Simulation summary

1. second intermediate in the aqueous cleavage of the Si-N bond of Si(NH2)(OH)2-NHSiH3 (a cluster model of silicon nitride) by acid hydrolysis with H3O⁺, 3 further explicit waters, etchant at 1 mol/L, associative path; at this point: adduct: B3LYP-D4/C-PCM distance between the central Si and the leaving N 1.753 Å
2. step in which adsorbed Ta(CH3)3Cl2 and adsorbed AlCl2 react to give adsorbed Ta(CH3)3Cl and adsorbed AlCl3 on Al-terminated Al3Ta(110): harmonic transition-state theory on optB88-vdW//rev-vdW-DF2 (remark: the same calculation in rev-vdW-DF2 missed its lab check on barriers; an adsorbed state has a lower form, perhaps behind a barrier; the barrier may be too low, as DFT didn't follow the whole path; no saddle, as the path falls straight to the products) log10 of the forward rate constant in site⁻¹ s⁻¹ at 200 °C and unit coverages 7.0, log10 of the forward rate constant in site⁻¹ s⁻¹ at 300 °C and unit coverages 7.5, log10 of the forward rate constant in site⁻¹ s⁻¹ at 400 °C and unit coverages 7.9
3. SiO2(101) (α-cristobalite, single SiOH: 4.9 nm⁻²), I atom (bonded to Zr; one of 4 alike) of intact adsorbed ZrI4, coverage 0.61 per nm²: HSE06 ΔSCF on r²SCAN+rVV10 geometries (remark: not checked against measurements) I 3d5/2 binding energy minus that of I bonded to Zr in gaseous ZrI4 -1.11 eV
4. amorphous WO3, OH coverage 4.1 nm⁻² (native WOx model), tricarbonyl(trimethylenemethane)ruthenium adsorbed on a full inhibitor layer of butylphosphonic acid (bound by BuPO3H2 + OH* → PC4H10O3* + H2O; 1.4 per nm²), less one molecule per cell,, 1.46 nm² cell: transition-state theory on r²SCAN+rVV10 (remark: not checked against measurements; one patch of a glass that a learned potential made; with estimated vibrations) Arrhenius E_des for intact molecular desorption at 250 °C 0.64 eV, log10 of the attempt frequency for molecular desorption in s⁻¹ at 250 °C 17.6, log10 k_des (k_des in s⁻¹) for desorption of the intact molecule at 150 °C 9.9, log10 k_des (k_des in s⁻¹) for desorption of the intact molecule at 250 °C 11.4, log10 k_des (k_des in s⁻¹) for desorption of the intact molecule at 350 °C 12.4
5. the reaction Al(dmap)Cl2* → Al(dmap)Cl* + Cl* on Al/Ni-terminated NiAl(110), dmap: 1-dimethylamino-2-propoxide: optB88-vdW//rev-vdW-DF2 (remark: the same calculation in rev-vdW-DF2 missed its lab check; an adsorbate has partly split; the saddle has no imaginary mode on a rigid slab; the top lies below the separated reactants or products) intrinsic activation energy of the surface step, from the adsorbed reactant 0.06 eV
6. YAu [Cmcm], axes a < c < b: RPBE + Boltzmann transport with electron-phonon scattering (remark: the same calculation in r2SCAN missed its lab check on Hall coefficients for a constant mean free path; the functionals disagree on the Hall coefficient's sign) ordinary RH at 295 K (H ∥ a, low-field limit, negative if electron-like) -4.80 ×10⁻¹⁰ m³/C, initial slope dρ_H/dB of the ordinary Hall resistivity for B ∥ b at 295 K (negative if electron-like) -0.012 ×10⁻¹⁰ m³/C, normal Hall coefficient at 295 K in a weak magnetic field parallel to c (negative for n-type conduction) 5.66 ×10⁻¹⁰ m³/C, orientationally averaged weak-field ordinary Hall coefficient at 295 K 0.280 ×10⁻¹⁰ m³/C
7. alpha-GeTe, fluorine interstitial: hybrid DFT (HSE06) (remark: a lower state may be missing; a charge may not be stable; a further charge may be stable; this method missed its lab check) most positive thermodynamically stable charge state 1 e, lowest stable charge state -1 e
8. near-interfacial V_O in an amorphous Al2O3/InGaZnO4 bilayer, both layers amorphous, 0.6 Å into the amorphous Al2O3 from interface 1, at a site bonded to 3 Al: hybrid DFT (HSE06) (remark: one site in one model; one charge is only metastable; not converged with the cell's size; a lower structure may be missing; this method missed its lab check) +2/0 CTL referenced to the VBM of amorphous InGaZnO4 4.33 eV, Ec − E(+2/0), amorphous InGaZnO4 -1.71 eV, +2/0 CTL referenced to the VBM of amorphous Al2O3 3.97 eV, Ec − E(+2/0), amorphous Al2O3 1.47 eV
9. atomic H adsorbed on Mo(110), with half a layer of O in threefold hollows (2×1), coverage 0.89 per nm²: r²SCAN+rVV10 (remark: not checked against measurements) ΔE_ads (negative means binding) -2.80 eV, adsorption energy E_ads, with ½ E(H2) as the adsorbate reference -0.47 eV
10. α-AlF3 [R-3c], nickel interstitial, in the growth that favours it most, with chemical potentials relative to the elements of 0 eV for Ni: r²SCAN with HSE06 band edges (remark: a lower state may be missing; not checked against measurements) energy of formation for net charge +1 with the electron chemical potential at the VBM -2.20 eV, energy of formation for net charge 0 with the electron chemical potential at the VBM 6.26 eV, energy of formation for net charge -1 with the electron chemical potential at the VBM 15.34 eV, energy of formation for net charge -2 with the electron chemical potential at the VBM 24.77 eV, defect formation enthalpy with the Fermi energy at midgap 3.06 eV
11. MoSi2 [I4/mmm], free-standing (001) nanofilm (thickness 1.17 nm), 9 atomic layers, both faces Si-terminated and cut 1.29 Å above the next Mo layer, 300 K, current along [010]: RPBE on rescaled r²SCAN geometries (remark: not checked against measurements) ballistic conductance per unit width 3.63 G₀/nm, G_ballistic/A 0.238 ×10¹⁵ S/m², ratio of ballistic conductance per cross-sectional area to that of the bulk 2.13, conductivity relative to bulk at the same constant relaxation time 1.86
12. Si–Xe pair (neutral atoms, isolated), lowest electronic state found, classical scattering by the repulsive part of the potential, by centre-of-mass energy: scalar-relativistic CCSD(T) (remark: not checked against measurements) momentum-transfer cross section at 100 eV 4.66 Å², momentum-transfer cross section at 300 eV 2.62 Å², momentum-transfer cross section at 1000 eV 1.30 Å²
13. AlOF (amorphous), reaction Al(OCH3)3* → Al vacancy + Al(OCH3)3(g) at a top Al atom (originally bonded to 4 F and 2 O), in a rebuilt form of the surface, 1.39 nm² cell: RPBE//r²SCAN+rVV10 (remark: not checked against measurements; one site of one small amorphous model) energy change on desorption of the etch product 3.50 eV
14. Ni diffusion along the Σ5(310)[001] STGB in fcc Cu: DFT (r2SCAN) (remark: this method missed its lab check) solute segregation energy from the preferred site in bulk copper (negative for binding) 0.00 eV
15. bixbyite In2O3, complex formed by interstitial oxygen and a titanium-for-indium substitution, charge 0, spin 1/2, on the In site with 6 O at a mean 2.19 Å, about C1 symmetry, nucleus: In with 6 O at 2.13 to 2.25 Å, 3.03 Å from the atom with the most spin: DD-PBE0 on HSE06 geometries (remark: this charge is never the stable one; the isotropic part lacks core polarization) ¹¹⁵In isotropic hyperfine constant -44.6 MHz, ¹¹⁵In dipolar hyperfine coupling T (A∥ = A_iso + 2T) -1.40 MHz
16. complex of InClF2 with AlCl2F formed when InF3 and AlCl3 exchange ligands in the gas phase, singlet: ωB97X-D3(BJ) relative entropy at 298 K and 1 bar (vs. separated reactants) -154.4 J/(mol K), In···Cl separation in the additional bonding contact between the reactants 2.45 Å, Mayer bond order (MBO) of the additional In–Cl bond linking the reactants 0.54, F···Al separation in the additional bonding contact between the reactants 1.76 Å, Mayer bond order (MBO) of the additional F–Al bond linking the reactants 0.74, sum of Hirshfeld atomic charges Σq over the fragment from reactant 1 -0.09 e
17. COS on hydroxylated monoclinic HfO2(-111) with 2.3 terminal and 2.3 bridging OH per nm², coverage 0.76 per nm², intact: r²SCAN+rVV10 (remark: at best metastable, as a reacted form is lower in r2SCAN+rVV10) total Bader charge summed over the adsorbate atoms, net of nuclear charge -0.13 e, change in vacuum level on adsorption 0.42 eV
18. a-Si3N4 with 4.3 NH2/nm² and 4.3 NH/nm², reaction N-H* + AlEt3 → N-AlEt2* + C2H6 (AlEt3 = triethylaluminium), 1.16 nm² cell, gas at 10 Pa: transition-state theory on HSE06-D3(BJ)//r²SCAN+rVV10 (remark: r2SCAN+rVV10 missed its lab check on sticking probabilities; its edge-sharing tetrahedra may be unusually reactive; one patch of a glass that a learned potential made; the slab has a lower form) base-10 logarithm of the per-site net rate in s⁻¹ at 150 °C, assuming no competing reactions 1.0, base-10 logarithm of the per-site net rate in s⁻¹ at 250 °C, assuming no competing reactions 3.1, base-10 logarithm of the per-site net rate in s⁻¹ at 350 °C, assuming no competing reactions 3.9, base-10 logarithm of the per-site net rate in s⁻¹ at 450 °C, assuming no competing reactions 3.2
19. reaction Zr(N(CH3)2)4* → Zr(CH3NCH2)(N(CH3)2)3* + H* on Si-terminated ZrSi2(021) (axes c < a < b): RPBE//rev-vdW-DF2 (remark: the reactant is unbound in this method, so this means little) intrinsic activation energy of the surface step, from the adsorbed reactant 1.39 eV
20. HfZrO4 [Pc], Ge on Hf's site, an ordered alloy, in its lowest form at each charge: DD-r²SCAN (remark: not checked against measurements) lowest eigenvalue of the elastic dipole tensor in charge state 0 (positive for lattice expansion) -8.4 eV, intermediate eigenvalue of the elastic dipole tensor in charge state 0 (positive for lattice expansion) -4.3 eV, largest principal value of the elastic dipole tensor in charge state 0 (positive for lattice expansion) 6.5 eV
21. m-ZrO2, sulfur-for-oxygen substitution, charge 0, on the O site with 3 Zr at 2.05 to 2.16 Å, atom: O with 3 Zr at 2.04 to 2.28 Å, 2.8 Å from the defect: DFT (r2SCAN) ground-state Bader charge of O -1.30 e, change in O Bader charge relative to the perfect crystal 0.00 e
22. intermediate in the aqueous cleavage of the Si-O bond of Si(CH2Cl)(OH)2-OSiH3 (a cluster model of a low-k film or a silane's monolayer) by H3PO4, 3 further explicit waters, etchant at 1 mol/L, associative path; at this point: adduct: B3LYP-D4/C-PCM distance between the central Si and the leaving O 1.658 Å
23. CH3CHCH2(a) → CH2CHCH2(a) + H(a) on the Si-terminated (111) face of NiSi2: r²SCAN+rVV10//rev-vdW-DF2 (remark: the same calculation in rev-vdW-DF2 missed its lab check) intrinsic activation energy of the surface step, from the adsorbed reactant 0.85 eV, Ea,app (from the gas-phase reactant) -0.38 eV
24. khatyrkite (CuAl2): DFT (r2SCAN) (remark: not checked against measurements) Cu s contribution to the projected density of states at the Fermi level 4 %, Cu p-state weight in the summed PDOS at EF 4 %, PDOS_Cu-d(EF)/ΣPDOS(EF) 11 %, Al s contribution to the projected density of states at the Fermi level 23 %, Al p-state weight in the summed PDOS at EF 56 %, PDOS_Al-d(EF)/ΣPDOS(EF) 2 %